Computed values

| compound | symmetry | functional | calculated smallest direct gap [eV] |
|---|---|---|---|
| Si$_3$As$_3$N | P6$_3$/m, no. 176 | HSE06@PBE | 1.868 |